Computed values

RuNi₄Al₅(100) slab [C2/m], thickness t = 11.8 Å by r2SCAN+rVV10 (remark: doubtful: it includes the strain energy of another functional's geometry) → surface energy per unit area 2.34 J/m2
CuZn3Ga [Cmcm], (010) surface, 5.7 Å film by DFT (PBEsol) (remark: doubtful) → average DOS within approximately ±0.2 eV of the Fermi level 0.293 states/eV per atom